Calculated properties

We ran r2SCAN molecular dynamics on the recoil ejection of Ti from the surface of clean TiN(100) surface after addition of 22.4 O/nm² (outward normal impulse on the titanium atom, bound to the surface via 5 oxygen neighbors and recessed 2.15 Å from the highest atom, recoil energy 14.77 eV, one trajectory in a 0.71 nm² cell at 0 K) and found that its rise of the Ti (at 7.18 fs) is 0.54 Å, its rise of the Ti (at 15.03 fs) is 1.07 Å, its rise of the Ti (at 22 fs) is 1.52 Å, its rise of the Ti (at 31.2 fs) is 2.05 Å, its rise of the Ti (at 41.99 fs) is 2.59 Å and its rise of the Ti (at 53.05 fs) is 3.03 Å.